r2SCAN gives SrIrSnH<sub>2</sub> [P6<sub>3</sub>/mmc, hexagonal] a modulus of rigidity (G) of 38 GPa and an elastic modulus (E) of 97 GPa.

r2SCAN predicts that Au<sub>4</sub>Cd<sub>9</sub> [I4/mmm, tetragonal] has a modulus of rigidity (G) of 16 GPa and an elastic modulus (E) of 44 GPa.

r2SCAN gives V3SiC [Cmcm] a modulus of rigidity (G) of 125 GPa and an elastic modulus (E) of 318 GPa.

r2SCAN gives Y<sub>3</sub>AlO [Pm-3m, cubic] a modulus of rigidity (G) of 54 GPa and an elastic modulus (E) of 136 GPa.